First-principles data

Crystal  Space group  System  Functional  Remark  Result
IrRhIn2  Fm-3m  -  DFT-PBEsol  without LO-TO splitting  highest Γ-point phonon frequency 173 cm⁻¹
Sr2H4SeS3  Cm  uniaxial ε_[001] = -3%, ε_⊥ = 0  evGW0@PBEsol  -  calculated VBM–CBM gap 5.28 eV
Li2TiO3  Cmmm  -  DFT (r2SCAN)  without LO-TO splitting  highest Γ-point phonon frequency 668 cm⁻¹
Cu3In4  R-3m  -  hybrid DFT (HSE06)  doubtful: it includes the strain energy of another functional's geometry  E_f 0.01 eV per atom
In2GaPAs2  P3m1  -  DFT (r2SCAN)  -  volume 25.7 Å3/atom
MnAlSn  Pnma  biaxial ε_∥ = +1.6%, (001) plane  DFT (r2SCAN)  -  wavenumber of the lowest-lying optical phonon at the Brillouin zone centre (negative if imaginary) 94.68 cm⁻¹
ordered CaTe0.2Se0.8  Immm  -  DFT-PBEsol  without LO-TO splitting  highest Γ-point phonon frequency 239 cm⁻¹
BaMgAsBr  P4/nmm  -  DFT (r2SCAN)  -  E_f -1.58 eV per atom
Ti2TaVGe2  P-4m2  -  DFT (r2SCAN)  -  wavenumber of the lowest-lying optical phonon at the Brillouin zone centre (negative if imaginary) 114.0 cm⁻¹
Ta2Mn  I4/mcm  -  DFT-PBEsol  -  polycrystalline P-wave velocity 4.357 km s⁻¹; transverse elastic wave velocity in the polycrystal 1.736 km s⁻¹; θ_D from elastic constants 234.8 K
NbMoCu6  P4/mmm  -  DFT (LDA)  doubtful: it includes the strain energy of another functional's geometry  E_f 0.22 eV per atom
BeMgSe2  P-4m2  -  DFT-PBEsol  -  wavenumber of the lowest-lying optical phonon at the Brillouin zone centre (negative if imaginary) 98.01 cm⁻¹; average electronic part of the relative permittivity 5.520; isotropically averaged refractive index n(λ → ∞) 2.349; birefringence (n_e − n_o) -0.009
SrMg6Al2  P4/mmm  -  DFT (LDA)  -  calculated VBM–CBM gap 0.00 eV
MgMoN2  P63/mmc  -  DSH  -  calculated lowest direct band-gap energy E_dir 2.435 eV
YCrF6  Fm-3m  -  DFT-PBEsol  -  Poisson's ratio (Voigt–Reuss–Hill average) 0.316; polycrystalline P-wave velocity 6.845 km s⁻¹; transverse elastic wave velocity in the polycrystal 3.550 km s⁻¹; θ_D from elastic constants 462.8 K
Sr2AlVO6  Fm-3m  -  DFT-PBEsol  without LO-TO splitting  highest Γ-point phonon frequency 802 cm⁻¹